Computed values

| Formula | Space group | System | Theory | Remark | Result |
|---|---|---|---|---|---|
| Ca2In2S5 | P-3m1 | holes | HSE06 with spin–orbit coupling | - | maximum S²σ/τ at room temperature 5.6 ×10¹⁰ W/(m K² s); maximum S²σ/τ at 600 K 13 ×10¹⁰ W/(m K² s); maximum S²σ/τ at 900 K 19 ×10¹⁰ W/(m K² s) |
| ZrPdSn | No. 216 | holes | HSE06 with spin–orbit coupling | - | peak relaxation-time-normalized power factor at room temperature with S at least 100 μV K⁻¹ in absolute value 11 ×10¹⁰ W/(m K² s) |
| BYF | No. 12 | mobile electrons | r2SCAN with spin–orbit coupling | - | maximum S²σ/τ at room temperature 7.9 ×10¹⁰ W/(m K² s); maximum S²σ/τ at 600 K 18 ×10¹⁰ W/(m K² s); maximum S²σ/τ at 900 K 26 ×10¹⁰ W/(m K² s) |
| Ca<sub>2</sub>BiO<sub>2</sub>(AsO<sub>4</sub>) | No. 36 | holes | HSE06 with spin–orbit coupling | The holes are so heavy that they may hop rather than move in bands, which the calculation assumes | maximum S²σ/τ at room temperature 7.6 ×10¹⁰ W/(m K² s); maximum S²σ/τ at 600 K 11 ×10¹⁰ W/(m K² s); maximum S²σ/τ at 900 K 11 ×10¹⁰ W/(m K² s) |